Computed values

With DFT-PBEsol, we obtain for AlInN₄Sc₂ (P2/m) (+1.8% [100]/[010] shear strain) a mean distance to the nearest neighbour of 2.172 Å, a shortest distance from Al to its first shell of neighbours of 2.130 Å and a longest distance from Al to its first shell of neighbours of 2.194 Å.